Simulation summary

compound; system; theory; remark; result
reaction cyclo[CH2CH2CH2CH2CH2CH]* → cyclo[CH2CH2CH2CH2CHCH]* + H* on Si-terminated C49-TiSi2(021) (axes a < c < b); -; RPBE//rev-vdW-DF2; not checked against measurements; reaction energy (each species adsorbed separately) 0.26 eV
Hf(OEt)4 adsorbed on bare Cu(111); molecular adsorbate, areal density 0.67 nm⁻²; r2SCAN+rVV10; "this method missed its lab check; counts from the monomer, though the vapour can be largely dimers"; adsorption energy (negative if bound) -1.85 eV